ordered NbSe1.5S0.5, two-dimensional (2D) nanosheet, both in-plane lattice constants changed by +1.5% by PBEsol → work function 5.7 eV
Ga1 In2 N4 Sc1 (P3m1), biaxial ε∥ = +1.2%, (0001) plane by PBE → hole mass (harmonic mean over directions) 0.712 m_e, energy relative to the unstrained cell 3.053 meV/atom, mean in-plane stress, positive in tension 2.847 GPa
C1 Nb2 Ru1 (P63/mmc) by r2SCAN+rVV10 → density of states within about 0.2 eV of the Fermi level 0.609 states/eV per atom
Mg2SSe (R-3m) by PBEsol → bulk modulus 71 GPa